Simulation summary

BBB on the Si-terminated PtSi(011) surface (axes b < a < c)
functional: rev-vdW-DF2
shortest B–Si bond length between adsorbate and surface: 1.90 angstrom
shortest B–Pt bond length between adsorbate and surface: 2.30 angstrom
d_max(B-B) within the adsorbate: 1.59 angstrom